Calculated properties

PET-OMAD-S (machine-learned potential) predicts that Ag9Cu in P4/mmm has a cell volume per atom of 16.1 Å^3/atom.

MACE-MPA-0 (machine-learned potential) gives substitutional Cd on the Sb site (site 3 of 3) in La4Ni3Sb8 in Fmm2 (1 out of 16) a substitution energy of 1.21 eV.